Computed values

Ta–O bond cleavage in TaO(OH)2-OTaO(OH)2 (a cluster model of Ta2O5) by HF2⁻ in aqueous solution, 4 further explicit waters, etchant at 1 mol/L, a path on which the metal first binds the new group by LC-ωPBE-D3(BJ)/SMD//B3LYP-D4 (remark: this method missed its lab check; includes the metal's uptake of water; the metal may hold too few waters; forms with a further bridge, which can be much lower, were left out) -> Gibbs free energy of the fourth transition state (Ta-O bond cleavage) relative to the separated reactants at 25 °C -100.1 kJ mol⁻¹, Gibbs free energy of the product complex relative to the separated reactants at 25 °C -133.5 kJ mol⁻¹
the aqueous cleavage of the Si-N bond of SiF3-N(CH3)2 (a cluster model of SiCN) by H3PO4, 3 further explicit waters, etchant at 1 mol/L, associative path by ωB97M-V/C-PCM//B3LYP-D4 (remark: this method missed its lab check; no saddle was found, so a constrained structure stands in for it) -> Gibbs free energy of the fourth transition state (Si-N bond cleavage) relative to the separated reactants at 25 °C 7.3 kJ mol⁻¹
aqueous Zr(OH)3-OZr(OH)3 + H2SO4 reaction (Zr–O cleavage, ZrO2 cluster model), 3 further explicit waters, etchant at 1 mol/L, its parts already together, a path on which the metal first binds the new group by LC-ωPBE-D3(BJ)/SMD//B3LYP-D4 (remark: this method missed its lab check; includes the metal's uptake of water; the metal may hold too few waters; forms with a further bridge, which can be much lower, were left out) -> Gibbs free energy of the fourth transition state (Zr-O bond cleavage) relative to the separated reactants at 25 °C -108.3 kJ mol⁻¹
the aqueous oxidation of the Si-H bond of SiH(NH2)2-H (a cluster model of hydrogen-rich nitride or polysilazane) by H2O2, 3 further explicit waters, etchant at 1 mol/L, multistep oxidation by DLPNO-CCSD(T)/CBS//B3LYP-D4 plus ωB97M-V/SMD solvation (remark: this method missed its lab check) -> Gibbs free energy change at 25 °C from the separated reactants to transition state 4 (in which 3 H transfers occur) 43.3 kJ mol⁻¹, Gibbs free energy of the fourth intermediate (adduct) relative to the separated reactants at 25 °C -33.8 kJ mol⁻¹, Gibbs energy of the fifth transition state relative to the separated reactants (H-O forms, Si-H breaks and O-O breaks, 25 °C) 13.2 kJ/mol, Gibbs free energy of the product complex relative to the separated reactants at 25 °C -479.3 kJ mol⁻¹
H3PO4-induced Si–O scission of SiF3-OSi(NH2)3 (SiON cluster model) in water, 3 further explicit waters, etchant at 1 mol/L, associative path by ωB97M-V/C-PCM//B3LYP-D4 (remark: this method missed its lab check) -> relative Gibbs energy of TS4 (hydrogen transfer, 25 °C, separated reactants taken as zero) -1.8 kJ mol⁻¹, Gibbs free energy of the fourth intermediate (adduct) relative to the separated reactants at 25 °C -12.3 kJ mol⁻¹, Gibbs energy change from the separated reactants to the fifth transition state (Si–O bond rupture) at 25 °C -4.3 kJ mol⁻¹, Gibbs free energy of the product complex relative to the separated reactants at 25 °C -15.5 kJ mol⁻¹
Si–Si bond breaking by F⁻ attack on SiF3-Si(OH)3 in water (cluster model for Si), 3 further explicit waters, etchant at 1 mol/L, associative path by PBE0-D3(BJ)/SMD//B3LYP-D4 (remark: this method missed its lab check) -> fourth-TS Gibbs energy measured from the separated reactants, Si-O forms and H transfer, 25 °C 69.6 kJ mol⁻¹, Gibbs energy of the fourth intermediate relative to the separated reactants, with the bond broken and a new group on the center, 25 °C 34.5 kJ mol⁻¹, Gibbs free energy of the fifth transition state (2 H transfers) relative to the separated reactants at 25 °C 38.2 kJ mol⁻¹, Gibbs free energy of the product complex relative to the separated reactants at 25 °C -143.0 kJ mol⁻¹
wet-etch step in which aqueous H2O2 breaks the Hf-O bond of the HfO2 cluster model HfF3-OHf(OH)3 while keeping its own O-O bond, 3 further explicit waters, etchant at 1 mol/L, a path on which the metal first binds the new group by ωB97M-V/SMD//B3LYP-D4 (remark: this method missed its lab check; includes the metal's uptake of water; the metal may hold too few waters; forms with a further bridge, which can be much lower, were left out) -> Gibbs free energy of the fourth transition state (Hf-O bond cleavage) relative to the separated reactants at 25 °C -81.5 kJ mol⁻¹, Gibbs free energy of the product complex relative to the separated reactants at 25 °C -106.1 kJ mol⁻¹
Si–Si bond breaking by F⁻ attack on SiF3-SiH(SiH3)2 in water (cluster model for Si), 3 further explicit waters, etchant at 1 mol/L, associative path by DLPNO-CCSD(T)/CBS//B3LYP-D4 plus ωB97M-V/SMD solvation (remark: this method missed its lab check; in ωB97M-V/SMD it lies below a neighboring minimum, so is no barrier from that side) -> Gibbs free energy change at 25 °C from the separated reactants to transition state 4 (in which 2 H transfers occur) 13.9 kJ mol⁻¹